Computed values

Calculations on a bilayer of MoSSe (Se-Mo-S from the bottom) on MoSSe (S-Mo-Se from the bottom) sliding from AbA BcB to AbA CaC stacking (at -4% biaxial strain, sites lettered from the bottom, anions in capitals) with LDA (remark: the same calculation in r2SCAN+rVV10 missed its lab check) yield a shear domain wall width (Frenkel-Kontorova model) of 4.61 nm.
With r2SCAN+rVV10, we obtain for a bilayer of WSSe (Se-W-S from the bottom) on WSSe (S-W-Se from the bottom) sliding from AbA BcB to AbA CaC stacking (under a vertical pressure of 2 GPa, sites lettered from the bottom, anions in capitals) (remark: this method missed its lab check) a shear domain wall width (Frenkel-Kontorova model) of 3.49 nm.